Task: estimate the rev-vdW-DF2//r2SCAN+rVV10 result for the reaction Si3H8(g) → SiH(SiH3)2* + H* (dissociative adsorption) at the two atoms of the upper terrace's last dimer (bare Si and bare Si) on bare Si(001)-(2×1) surface with rebonded SB steps (4.73 nm² cell) (remark: r2SCAN+rVV10 missed its lab check on barriers; the steps were kept buckled, though a level form with spins is lower in some methods).
Answer: activation barrier from the adsorbed state 0.50 eV, ETS − E(separated reactants) -0.32 eV, activation energy for the back reaction 1.95 eV and overall energy barrier (largest rise from any state to a later one) 0.50 eV